Relaxed structures from a DFT study of interstitial Cu at the In core of the Lomer edge dislocation in InP (F-43m)

They can include metastable forms and reference structures, such as a clean host or a free molecule. Learned potentials proposed many of the starting structures, and made any amorphous part.

The defect in the dipole's cell (CuIn280P280, charge +1), relaxed in r2SCAN:
561
Lattice="20.6708 -20.9767 -2.0937 20.6722 20.9767 2.0832 0 0 16.707" pbc="T T T"
In 20.668 -18.765 0.008
P 18.712 -17.201 -0.003
P 22.799 -17.21 0
In 21.261 -12.767 -0.006
In 25.399 -12.794 -0.015
In 17.205 -12.641 -0.004
In 13.131 -12.446 -0.003
P 23.348 -11.261 -0.01
P 27.558 -11.346 -0.014
P 19.281 -11.198 -0.005
P 11.021 -11.095 -0.002
P 15.23 -11.094 -0.004
In 8.95 -6.924 -0.001
In 13.086 -6.91 -0.003
In 17.184 -6.828 -0.004
In 21.199 -6.739 -0.007
In 25.356 -6.733 -0.01
In 33.8 -6.652 -0.01
In 29.581 -6.65 -0.011
P 11.011 -5.529 -0.003
P 6.925 -5.442 -0.001
P 15.104 -5.43 -0.003
P 19.123 -5.227 -0.006
P 23.236 -5.225 -0.008
P 27.415 -5.174 -0.01
P 35.969 -5.177 -0.009
P 31.692 -5.06 -0.01
In 9.603 -1.275 0.003
In 12.364 -1.207 -0.002
In 5.601 -1.033 -0.007
In 1.508 -0.823 0.021
In 16.318 -0.848 -0.006
In 20.477 -0.769 -0.006
In 24.688 -0.736 -0.008
In 38.691 -0.74 -0.009
In 28.968 -0.647 -0.009
In 34.415 -0.647 -0.009
Cu 5.967 1.603 0.519
P 6.501 3.534 2.005
P 20.219 -20.211 2.093
In 23.109 -15.758 2.107
In 18.994 -15.738 2.089
P 25.283 -14.321 2.063
P 21.097 -14.236 2.088
P 17.112 -14.075 2.086
In 23.363 -9.756 2.079
In 27.548 -9.793 2.075
In 11.022 -9.692 2.086
In 15.214 -9.688 2.084
In 19.293 -9.75 2.083
P 8.92 -8.325 2.088
P 13.117 -8.318 2.084
P 25.451 -8.255 2.077
P 17.268 -8.25 2.084
P 21.313 -8.218 2.08
P 29.622 -8.205 2.076
In 7.06 -4.052 2.101
In 11.008 -4.124 2.087
In 14.969 -4.009 2.081
In 18.894 -3.764 2.082
In 23.015 -3.739 2.08
In 27.261 -3.661 2.078
In 36.115 -3.666 2.08
In 31.688 -3.51 2.078
P 9.042 -2.578 2.109
P 12.954 -2.57 2.077
P 5.232 -2.324 2.138
P 16.784 -2.279 2.083
P 20.879 -2.222 2.082
P 25.046 -2.208 2.08
P 38.334 -2.209 2.081
P 29.363 -2.115 2.079
P 34.019 -2.115 2.079
In 8.688 2.049 2.127
In 13.591 2.01 2.088
In 17.851 2.18 2.083
In 22.02 2.211 2.082
In 26.107 2.249 2.081
In 37.271 2.252 2.082
In 29.918 2.759 2.08
In 33.467 2.762 2.081
P 11.11 3.254 2.092
P 15.613 3.621 2.084
P 19.867 3.718 2.083
P 23.992 3.765 2.083
P 27.812 4.071 2.081
P 35.572 4.077 2.081
P 31.692 4.475 2.081
In 8.948 8.016 2.079
In 13.108 8.019 2.084
In 17.324 8.173 2.084
In 21.456 8.198 2.084
In 25.51 8.326 2.083
In 29.586 8.528 2.082
P 11.025 9.609 2.082
P 15.167 9.632 2.084
P 19.372 9.712 2.085
P 23.434 9.771 2.084
P 27.484 9.876 2.083
In 25.524 14.128 2.084
In 17.351 14.235 2.085
In 21.505 14.221 2.086
P 19.475 15.744 2.086
P 23.584 15.733 2.086
In 4.039 2.172 2.222
In 6.635 5.07 4.149
In 20.696 -18.76 4.181
P 22.856 -17.257 4.177
P 18.725 -17.207 4.175
In 21.256 -12.762 4.177
In 25.401 -12.805 4.159
In 17.203 -12.64 4.174
In 13.13 -12.445 4.174
P 23.35 -11.265 4.163
P 27.555 -11.349 4.16
P 19.277 -11.194 4.174
P 11.021 -11.094 4.175
P 15.228 -11.092 4.173
In 8.954 -6.926 4.18
In 13.089 -6.912 4.173
In 17.184 -6.826 4.171
In 21.2 -6.739 4.169
In 25.356 -6.734 4.166
In 33.8 -6.652 4.166
In 29.58 -6.649 4.165
P 6.929 -5.45 4.192
P 11.015 -5.531 4.175
P 15.105 -5.427 4.17
P 19.124 -5.227 4.17
P 23.237 -5.225 4.168
P 27.415 -5.174 4.166
P 35.968 -5.177 4.168
P 31.692 -5.06 4.166
In 9.662 -1.219 4.189
In 12.4 -1.225 4.172
In 1.533 -0.791 4.21
In 5.754 -0.829 4.18
In 16.33 -0.849 4.174
In 20.482 -0.769 4.171
In 24.689 -0.736 4.169
In 38.686 -0.74 4.172
In 28.968 -0.647 4.168
In 34.412 -0.648 4.169
P 7.96 0.64 4.165
P 14.118 0.613 4.176
P 18.298 0.735 4.172
P 22.489 0.766 4.17
P 26.702 0.827 4.17
P 36.681 0.829 4.17
P 30.577 1.377 4.169
P 32.81 1.379 4.169
In 11.046 4.83 4.189
In 15.402 5.107 4.176
In 19.597 5.19 4.172
In 23.716 5.23 4.171
In 27.698 5.506 4.17
In 35.687 5.51 4.17
In 31.693 5.828 4.169
P 8.908 6.423 4.151
P 13.139 6.458 4.176
P 17.442 6.667 4.173
P 21.609 6.725 4.173
P 25.599 6.894 4.171
P 29.588 7.137 4.17
P 33.797 7.139 4.169
In 11.022 11.172 4.17
In 15.167 11.18 4.173
In 19.35 11.211 4.174
In 23.418 11.214 4.173
In 27.499 11.277 4.172
P 17.264 12.719 4.175
P 25.442 12.716 4.175
P 13.093 12.771 4.172
P 21.4 12.751 4.176
In 19.677 17.219 4.179
In 23.792 17.165 4.19
P 21.826 18.731 4.201
P 3.731 0.692 4.251
P 25.281 -14.31 6.249
In 27.548 -9.795 6.249
In 8.938 8.003 6.245
P 20.229 -20.209 6.265
In 23.121 -15.775 6.263
In 18.999 -15.738 6.263
P 21.108 -14.245 6.261
P 17.116 -14.076 6.262
In 23.364 -9.758 6.252
In 11.025 -9.693 6.265
In 15.215 -9.688 6.262
In 19.292 -9.747 6.262
P 8.923 -8.328 6.268
P 13.119 -8.318 6.261
P 25.452 -8.255 6.253
P 17.268 -8.247 6.26
P 21.315 -8.219 6.256
P 29.621 -8.205 6.251
In 11.023 -4.125 6.264
In 7.067 -4.018 6.269
In 14.982 -4.015 6.262
In 18.901 -3.766 6.26
In 23.018 -3.74 6.257
In 27.262 -3.662 6.255
In 36.118 -3.664 6.257
In 31.689 -3.509 6.255
P 9.071 -2.574 6.267
P 12.973 -2.576 6.261
P 5.263 -2.273 6.26
P 16.793 -2.281 6.261
P 20.884 -2.222 6.259
P 25.048 -2.207 6.257
P 38.336 -2.21 6.26
P 29.364 -2.115 6.256
P 34.02 -2.116 6.257
In 8.523 2.012 6.269
In 13.552 2.008 6.261
In 4.207 2.19 6.305
In 17.839 2.18 6.26
In 22.016 2.211 6.259
In 26.106 2.249 6.258
In 37.279 2.252 6.258
In 29.918 2.76 6.258
In 33.469 2.761 6.257
P 11.03 3.214 6.26
P 6.46 3.599 6.251
P 15.591 3.612 6.26
P 19.859 3.716 6.26
P 23.989 3.765 6.259
P 27.811 4.071 6.258
P 35.576 4.074 6.257
P 31.694 4.474 6.257
In 13.106 8.02 6.264
In 17.322 8.173 6.262
In 21.455 8.199 6.261
In 25.509 8.327 6.26
In 29.585 8.528 6.259
P 11.018 9.602 6.253
P 15.166 9.633 6.263
P 19.371 9.713 6.263
P 23.434 9.771 6.262
P 27.484 9.876 6.261
In 25.525 14.127 6.268
In 17.351 14.235 6.264
In 21.505 14.221 6.269
P 19.474 15.743 6.27
P 23.584 15.728 6.282
In 20.703 -18.757 8.35
P 22.863 -17.256 8.349
In 21.259 -12.766 8.349
In 25.397 -12.794 8.336
P 23.346 -11.259 8.342
P 27.556 -11.344 8.338
P 19.28 -11.196 8.35
In 21.203 -6.741 8.346
In 25.358 -6.735 8.342
In 29.582 -6.65 8.341
In 33.802 -6.651 8.341
P 19.128 -5.229 8.348
P 23.239 -5.226 8.345
P 27.416 -5.175 8.343
P 35.971 -5.176 8.345
P 31.693 -5.06 8.343
In 16.326 -0.848 8.348
In 20.481 -0.769 8.347
In 24.689 -0.736 8.346
In 38.696 -0.735 8.346
In 28.969 -0.646 8.345
In 34.416 -0.647 8.345
P 14.114 0.617 8.348
P 18.295 0.736 8.348
P 22.488 0.766 8.347
P 26.702 0.827 8.346
P 36.686 0.829 8.346
P 30.579 1.377 8.346
P 32.812 1.378 8.346
In 11.029 4.811 8.347
In 6.657 5.112 8.334
In 15.395 5.105 8.348
In 19.595 5.19 8.348
In 23.716 5.23 8.348
In 27.699 5.505 8.347
In 35.69 5.51 8.345
In 31.695 5.827 8.346
P 8.922 6.445 8.339
P 13.128 6.447 8.347
P 17.438 6.664 8.349
P 21.607 6.723 8.349
P 25.599 6.893 8.348
P 29.59 7.135 8.347
P 33.799 7.138 8.345
In 11.02 11.17 8.341
P 13.092 12.77 8.347
P 18.729 -17.207 8.351
In 17.206 -12.641 8.351
In 13.134 -12.447 8.351
P 11.024 -11.097 8.352
P 15.231 -11.093 8.351
In 8.954 -6.918 8.353
In 13.093 -6.914 8.351
In 17.188 -6.829 8.351
P 11.021 -5.532 8.352
P 6.933 -5.435 8.354
P 15.111 -5.431 8.351
In 9.66 -1.22 8.353
In 12.398 -1.224 8.35
In 1.564 -0.766 8.367
In 5.735 -0.844 8.352
P 7.942 0.622 8.352
P 3.756 0.73 8.373
In 15.168 11.182 8.35
In 19.351 11.212 8.353
In 23.419 11.214 8.352
In 27.5 11.277 8.351
P 17.265 12.72 8.353
P 25.444 12.713 8.356
P 21.401 12.75 8.357
In 19.689 17.227 8.359
In 23.825 17.212 8.354
P 21.827 18.739 8.374
P 20.236 -20.207 10.439
In 23.126 -15.771 10.428
In 19.002 -15.739 10.438
P 25.283 -14.304 10.425
P 21.11 -14.245 10.437
P 17.118 -14.077 10.439
In 23.364 -9.757 10.432
In 27.55 -9.792 10.427
In 11.025 -9.693 10.439
In 15.216 -9.688 10.439
In 19.294 -9.749 10.438
P 8.924 -8.327 10.437
P 13.12 -8.318 10.441
P 25.453 -8.255 10.431
P 17.269 -8.248 10.44
P 21.314 -8.219 10.435
P 29.623 -8.204 10.429
In 11.023 -4.123 10.439
In 7.069 -4.017 10.44
In 14.983 -4.015 10.44
In 18.901 -3.766 10.435
In 23.018 -3.74 10.434
In 27.263 -3.662 10.432
In 36.122 -3.663 10.433
In 31.691 -3.509 10.431
P 9.072 -2.571 10.44
P 12.973 -2.575 10.44
P 5.263 -2.276 10.442
P 16.792 -2.28 10.436
P 20.884 -2.222 10.435
P 25.049 -2.208 10.434
P 38.341 -2.207 10.434
P 29.366 -2.115 10.433
P 34.023 -2.115 10.433
In 8.521 2.022 10.432
In 13.549 2.009 10.434
In 4.22 2.195 10.442
In 17.839 2.18 10.435
In 22.016 2.211 10.435
In 26.107 2.249 10.435
In 37.283 2.253 10.433
In 29.92 2.759 10.434
In 33.471 2.761 10.433
P 11.03 3.216 10.434
P 6.467 3.617 10.424
P 15.591 3.612 10.436
P 19.859 3.716 10.436
P 23.99 3.764 10.436
P 27.812 4.071 10.435
P 35.579 4.074 10.434
P 31.696 4.474 10.434
In 8.948 8.02 10.424
In 13.106 8.018 10.432
In 17.322 8.172 10.437
In 21.455 8.196 10.437
In 25.51 8.325 10.437
In 29.588 8.526 10.436
P 11.026 9.611 10.431
P 15.166 9.632 10.436
P 19.371 9.71 10.439
P 23.434 9.767 10.438
P 27.486 9.873 10.437
In 25.53 14.141 10.439
In 17.357 14.238 10.441
In 21.518 14.235 10.44
P 19.478 15.746 10.446
P 23.596 15.75 10.441
In 20.711 -18.757 12.52
P 22.871 -17.252 12.521
P 18.735 -17.209 12.528
In 21.261 -12.766 12.524
In 25.402 -12.794 12.513
In 17.206 -12.641 12.527
In 13.132 -12.446 12.528
P 23.349 -11.261 12.521
P 27.559 -11.343 12.516
P 19.281 -11.198 12.526
P 11.022 -11.094 12.528
P 15.23 -11.093 12.528
In 8.955 -6.926 12.525
In 13.09 -6.911 12.529
In 17.184 -6.826 12.529
In 21.2 -6.739 12.523
In 25.357 -6.734 12.52
In 33.802 -6.651 12.519
In 29.582 -6.649 12.518
P 11.016 -5.529 12.529
P 6.93 -5.449 12.517
P 15.105 -5.426 12.532
P 19.125 -5.227 12.525
P 23.237 -5.225 12.522
P 27.416 -5.175 12.52
P 35.971 -5.176 12.521
P 31.693 -5.06 12.52
In 9.664 -1.213 12.518
In 12.4 -1.224 12.528
In 1.572 -0.761 12.532
In 5.754 -0.82 12.507
In 16.328 -0.847 12.523
In 20.481 -0.769 12.523
In 24.689 -0.736 12.522
In 38.7 -0.734 12.521
In 28.97 -0.646 12.521
In 34.418 -0.646 12.521
P 7.958 0.64 12.532
P 14.115 0.617 12.522
P 3.767 0.739 12.529
P 18.296 0.736 12.524
P 22.489 0.766 12.524
P 26.703 0.827 12.523
P 36.69 0.83 12.522
P 30.581 1.377 12.522
P 32.814 1.379 12.522
In 11.041 4.827 12.508
In 6.663 5.126 12.499
In 15.4 5.106 12.522
In 19.597 5.189 12.525
In 23.717 5.229 12.525
In 27.7 5.505 12.524
In 35.692 5.509 12.522
In 31.697 5.827 12.523
P 8.931 6.455 12.514
P 13.137 6.455 12.52
P 17.442 6.665 12.525
P 21.609 6.723 12.526
P 25.601 6.893 12.525
P 29.591 7.135 12.524
P 33.801 7.138 12.523
In 11.025 11.175 12.52
In 15.169 11.181 12.524
In 19.353 11.213 12.525
In 23.42 11.214 12.524
In 27.501 11.277 12.524
P 17.266 12.719 12.528
P 25.444 12.714 12.522
P 13.096 12.773 12.524
P 21.403 12.752 12.523
In 19.699 17.237 12.531
In 23.824 17.214 12.527
P 21.838 18.754 12.536
P 20.234 -20.201 14.614
In 23.137 -15.765 14.596
In 19.003 -15.738 14.613
P 25.295 -14.308 14.605
P 21.114 -14.246 14.613
P 17.119 -14.077 14.615
In 23.363 -9.755 14.608
In 27.55 -9.792 14.605
In 11.022 -9.692 14.617
In 15.214 -9.688 14.616
In 19.293 -9.749 14.614
P 8.92 -8.325 14.617
P 13.117 -8.318 14.617
P 25.452 -8.254 14.608
P 17.268 -8.249 14.615
P 21.313 -8.218 14.612
P 29.623 -8.204 14.607
In 7.066 -4.051 14.606
In 11.009 -4.121 14.616
In 14.97 -4.008 14.621
In 18.895 -3.764 14.612
In 23.015 -3.739 14.61
In 27.262 -3.661 14.609
In 36.119 -3.665 14.61
In 31.69 -3.51 14.608
P 9.045 -2.574 14.598
P 12.956 -2.568 14.625
P 5.245 -2.316 14.557
P 16.784 -2.279 14.613
P 20.88 -2.222 14.612
P 25.047 -2.208 14.611
P 38.339 -2.207 14.609
P 29.365 -2.116 14.61
P 34.022 -2.115 14.609
In 13.566 2.012 14.608
In 8.588 2.066 14.585
In 4.235 2.218 14.577
In 17.844 2.18 14.612
In 22.018 2.211 14.612
In 26.108 2.249 14.612
In 37.286 2.254 14.609
In 29.921 2.76 14.611
In 33.473 2.761 14.61
P 11.063 3.241 14.601
P 6.496 3.628 14.593
P 15.6 3.616 14.612
P 19.863 3.716 14.614
P 23.991 3.764 14.613
P 27.814 4.071 14.612
P 35.581 4.074 14.611
P 31.697 4.473 14.611
In 8.954 8.023 14.601
In 13.11 8.02 14.609
In 17.325 8.174 14.612
In 21.457 8.198 14.613
In 25.511 8.326 14.612
In 29.587 8.528 14.612
P 11.03 9.614 14.609
P 15.169 9.633 14.613
P 19.373 9.713 14.614
P 23.435 9.771 14.613
P 27.485 9.876 14.612
In 25.525 14.129 14.61
In 17.355 14.238 14.615
In 21.509 14.224 14.612
P 19.478 15.747 14.615
P 23.587 15.734 14.603
P 14.1 0.616 16.7
P 8.004 0.727 16.714
P 18.29 0.734 16.701
P 3.769 0.777 16.705
P 22.486 0.765 16.7
P 26.702 0.826 16.7
P 36.687 0.831 16.697
P 30.579 1.376 16.699
P 32.812 1.379 16.699
In 11.052 4.831 16.692
In 6.681 5.128 16.681
In 15.406 5.108 16.7
In 19.6 5.19 16.701
In 23.718 5.23 16.701
In 27.7 5.506 16.7
In 35.692 5.51 16.699
In 31.696 5.828 16.699
P 8.942 6.456 16.692
P 13.145 6.458 16.699
P 17.446 6.668 16.702
P 21.611 6.725 16.702
P 25.601 6.894 16.701
P 29.591 7.136 16.7
P 33.8 7.138 16.699
In 11.023 11.173 16.7
In 15.168 11.181 16.702
In 19.351 11.211 16.703
In 23.419 11.214 16.702
In 27.499 11.277 16.701
P 17.265 12.719 16.703
P 25.443 12.716 16.701
P 13.095 12.771 16.702
P 21.401 12.751 16.702
In 19.688 17.227 16.705
In 23.798 17.176 16.695
P 21.836 18.746 16.696
